the gas-phase reaction TeMe(vinyl) → TeMe + vinyl by a collision-limit estimate on ωB97M(2)//PBE0-D3(BJ) (remark: not checked against measurements; spin-orbit coupling is treated only roughly) -> log10 of an upper bound on the high-pressure rate constant in s⁻¹ at 200 °C -10.7, log10 of an upper bound on the high-pressure rate constant in s⁻¹ at 300 °C -5.7, log10 of an upper bound on the high-pressure rate constant in s⁻¹ at 400 °C -2.1
gas-phase reaction SbCl2(OSiMe3) → SbCl2 + OSiMe3 by a collision-limit estimate on ωB97M(2)//PBE0-D3(BJ) (remark: not checked against measurements) -> log10 of an upper bound on the high-pressure rate constant in s⁻¹ at 200 °C -22.9, log10 of an upper bound on the high-pressure rate constant in s⁻¹ at 300 °C -15.5, log10 of an upper bound on the high-pressure rate constant in s⁻¹ at 400 °C -10.2
gas-phase reaction ReCp(CO)2(NH3) → ReCp(CO)2 + NH3 by a collision-limit estimate on CCSD(T)//PBE0-D3(BJ) (remark: not checked against measurements) -> log10 of an upper bound on the high-pressure rate constant in s⁻¹ at 200 °C 0.1, log10 of an upper bound on the high-pressure rate constant in s⁻¹ at 300 °C 3.2, log10 of an upper bound on the high-pressure rate constant in s⁻¹ at 400 °C 5.3
gas-phase reaction TaCl2(NMe2)3 → TaCl2(NMe2)2 + NMe2 by a collision-limit estimate on ωB97M-V//PBE0-D3(BJ) (remark: not checked against measurements) -> log10 of an upper bound on the high-pressure rate constant in s⁻¹ at 200 °C -10.9, log10 of an upper bound on the high-pressure rate constant in s⁻¹ at 300 °C -5.6, log10 of an upper bound on the high-pressure rate constant in s⁻¹ at 400 °C -1.9
gas-phase reaction AlCl2(NSi2H6) → AlCl2 + NSi2H6, NSi2H6: disilylamido by a collision-limit estimate on r²SCAN-D4//PBE0-D3(BJ) (remark: not checked against measurements) -> log10 of an upper bound on the high-pressure rate constant in s⁻¹ at 200 °C -28.4, log10 of an upper bound on the high-pressure rate constant in s⁻¹ at 300 °C -20.0, log10 of an upper bound on the high-pressure rate constant in s⁻¹ at 400 °C -14.2
gas-phase reaction Nb(O)H3 → Nb(O)H2 + H by a collision-limit estimate on r²SCAN-D4//PBE0-D3(BJ) (remark: not checked against measurements) -> log10 of an upper bound on the high-pressure rate constant in s⁻¹ at 200 °C -14.2, log10 of an upper bound on the high-pressure rate constant in s⁻¹ at 300 °C -8.7, log10 of an upper bound on the high-pressure rate constant in s⁻¹ at 400 °C -4.9
the gas-phase reaction TiCl3(NMe2) → TiCl2(NMe2) + Cl by a collision-limit estimate on ωB97M-V//PBE0-D3(BJ) (remark: not checked against measurements) -> log10 of an upper bound on the high-pressure rate constant in s⁻¹ at 200 °C -25.4, log10 of an upper bound on the high-pressure rate constant in s⁻¹ at 300 °C -18.1, log10 of an upper bound on the high-pressure rate constant in s⁻¹ at 400 °C -12.9
the gas-phase reaction Ir(MeCp)(CO)2 → Ir(CO)2 + MeCp by a collision-limit estimate on CCSD(T)//PBE0-D3(BJ) (remark: not checked against measurements; spin-orbit coupling is treated only roughly) -> log10 of an upper bound on the high-pressure rate constant in s⁻¹ at 200 °C -24.4, log10 of an upper bound on the high-pressure rate constant in s⁻¹ at 300 °C -16.8, log10 of an upper bound on the high-pressure rate constant in s⁻¹ at 400 °C -11.5
gas-phase reaction ZrCl3(NEt2) → ZrCl2(NEt2) + Cl by a collision-limit estimate on PBE0-D3(BJ) (remark: not checked against measurements) -> log10 of an upper bound on the high-pressure rate constant in s⁻¹ at 200 °C -36.3, log10 of an upper bound on the high-pressure rate constant in s⁻¹ at 300 °C -27.0, log10 of an upper bound on the high-pressure rate constant in s⁻¹ at 400 °C -20.4
gas-phase reaction MnCp(CO)2(N2) → MnCp(CO)2 + N2 by a collision-limit estimate on r²SCAN-D4//PBE0-D3(BJ) (remark: not checked against measurements; a ground state's spin is unsure) -> log10 of an upper bound on the high-pressure rate constant in s⁻¹ at 200 °C 4.8, log10 of an upper bound on the high-pressure rate constant in s⁻¹ at 300 °C 7.2, log10 of an upper bound on the high-pressure rate constant in s⁻¹ at 400 °C 8.9
gas-phase reaction RuF3 → RuF2 + F by a collision-limit estimate on ωB97M-V//PBE0-D3(BJ) (remark: not checked against measurements; spin-orbit coupling is treated only roughly) -> log10 of an upper bound on the high-pressure rate constant in s⁻¹ at 200 °C -19.0, log10 of an upper bound on the high-pressure rate constant in s⁻¹ at 300 °C -13.0, log10 of an upper bound on the high-pressure rate constant in s⁻¹ at 400 °C -8.7
gas-phase reaction Ti(NH2)(OMe)3 → Ti(NH2)(OMe)2 + OMe by a collision-limit estimate on ωB97M(2)//PBE0-D3(BJ) (remark: not checked against measurements) -> log10 of an upper bound on the high-pressure rate constant in s⁻¹ at 200 °C -24.7, log10 of an upper bound on the high-pressure rate constant in s⁻¹ at 300 °C -17.1, log10 of an upper bound on the high-pressure rate constant in s⁻¹ at 400 °C -11.7
the gas-phase reaction Fe(iPr-fmd)2 → Fe(iPr-fmd) + iPr-fmd, iPr-fmd: N,N'-diisopropylformamidinato by a collision-limit estimate on ωB97M(2)//PBE0-D3(BJ) (remark: not checked against measurements; a ground state's spin is unsure) -> log10 of an upper bound on the high-pressure rate constant in s⁻¹ at 200 °C -27.0, log10 of an upper bound on the high-pressure rate constant in s⁻¹ at 300 °C -18.7, log10 of an upper bound on the high-pressure rate constant in s⁻¹ at 400 °C -12.8
the gas-phase reaction Hf(MeCp)I3 → Hf(MeCp)I2 + I by a collision-limit estimate on ωB97M(2)//PBE0-D3(BJ) (remark: not checked against measurements) -> log10 of an upper bound on the high-pressure rate constant in s⁻¹ at 200 °C -20.7, log10 of an upper bound on the high-pressure rate constant in s⁻¹ at 300 °C -14.1, log10 of an upper bound on the high-pressure rate constant in s⁻¹ at 400 °C -9.4
the gas-phase reaction SeH(iBu) → SeH + iBu by a collision-limit estimate on CCSD(T)//PBE0-D3(BJ) (remark: not checked against measurements) -> log10 of an upper bound on the high-pressure rate constant in s⁻¹ at 200 °C -11.2, log10 of an upper bound on the high-pressure rate constant in s⁻¹ at 300 °C -6.1, log10 of an upper bound on the high-pressure rate constant in s⁻¹ at 400 °C -2.5
the gas-phase reaction InMe2(nPr) → InMe2 + nPr by a collision-limit estimate on r²SCAN-D4//PBE0-D3(BJ) (remark: not checked against measurements) -> log10 of an upper bound on the high-pressure rate constant in s⁻¹ at 200 °C -4.7, log10 of an upper bound on the high-pressure rate constant in s⁻¹ at 300 °C -0.5, log10 of an upper bound on the high-pressure rate constant in s⁻¹ at 400 °C 2.5
the gas-phase reaction [InCl2(SMe)]2 → 2 InCl2(SMe) by a collision-limit estimate on ωB97M-V//PBE0-D3(BJ) (remark: not checked against measurements) -> log10 of an upper bound on the high-pressure rate constant in s⁻¹ at 200 °C 1.1, log10 of an upper bound on the high-pressure rate constant in s⁻¹ at 300 °C 4.4, log10 of an upper bound on the high-pressure rate constant in s⁻¹ at 400 °C 6.7
gas-phase reaction BEt → B + Et by a collision-limit estimate on ωB97M-V//PBE0-D3(BJ) (remark: not checked against measurements) -> log10 of an upper bound on the high-pressure rate constant in s⁻¹ at 200 °C -24.2, log10 of an upper bound on the high-pressure rate constant in s⁻¹ at 300 °C -17.0, log10 of an upper bound on the high-pressure rate constant in s⁻¹ at 400 °C -11.9
gas-phase reaction GaMe3(thf) → GaMe3 + THF, thf: tetrahydrofuran by a collision-limit estimate on ωB97M-V//PBE0-D3(BJ) (remark: not checked against measurements) -> log10 of an upper bound on the high-pressure rate constant in s⁻¹ at 200 °C 11.6, log10 of an upper bound on the high-pressure rate constant in s⁻¹ at 300 °C 12.7
gas-phase reaction Ti(SiH3)(NMe2)3 → Ti(NMe2)3 + SiH3 by a collision-limit estimate on r²SCAN-D4//PBE0-D3(BJ) (remark: not checked against measurements) -> log10 of an upper bound on the high-pressure rate constant in s⁻¹ at 200 °C -8.1, log10 of an upper bound on the high-pressure rate constant in s⁻¹ at 300 °C -3.5, log10 of an upper bound on the high-pressure rate constant in s⁻¹ at 400 °C -0.3
gas-phase reaction SbMe2F → SbMe2 + F by a collision-limit estimate on ωB97M(2)//PBE0-D3(BJ) (remark: not checked against measurements) -> log10 of an upper bound on the high-pressure rate constant in s⁻¹ at 200 °C -33.7, log10 of an upper bound on the high-pressure rate constant in s⁻¹ at 300 °C -24.9, log10 of an upper bound on the high-pressure rate constant in s⁻¹ at 400 °C -18.8
the gas-phase reaction SeMeF → SeMe + F by a collision-limit estimate on ωB97M(2)//PBE0-D3(BJ) (remark: not checked against measurements) -> log10 of an upper bound on the high-pressure rate constant in s⁻¹ at 200 °C -21.0, log10 of an upper bound on the high-pressure rate constant in s⁻¹ at 300 °C -14.5, log10 of an upper bound on the high-pressure rate constant in s⁻¹ at 400 °C -9.9
gas-phase reaction GeH3Me → GeH3 + Me by a collision-limit estimate on ωB97M(2)//PBE0-D3(BJ) (remark: not checked against measurements) -> log10 of an upper bound on the high-pressure rate constant in s⁻¹ at 200 °C -18.6, log10 of an upper bound on the high-pressure rate constant in s⁻¹ at 300 °C -12.2, log10 of an upper bound on the high-pressure rate constant in s⁻¹ at 400 °C -7.7
gas-phase reaction Zr(MeCp)2Me(OMe) → Zr(MeCp)Me(OMe) + MeCp by a collision-limit estimate on ωB97M-V//PBE0-D3(BJ) (remark: not checked against measurements) -> log10 of an upper bound on the high-pressure rate constant in s⁻¹ at 200 °C -20.5, log10 of an upper bound on the high-pressure rate constant in s⁻¹ at 300 °C -13.2, log10 of an upper bound on the high-pressure rate constant in s⁻¹ at 400 °C -8.0